Calculations on a Si dangling bond (backed by three Si, a model of the Pb1 centre) with added O near the interface of Si(001)/SiO₂ system (0.7 Å from interface 2 on the Si side) with HISS (remark: one site in one model; one charge is only metastable; a lower structure may be missing; the passivant also bonds to other atoms; the defect moves or rebonds away from this site; a nearby site is lower; the same calculation in HSE06 missed its lab check) yield a 0/-1 trap level above the silicon valence band edge of 1.60 eV.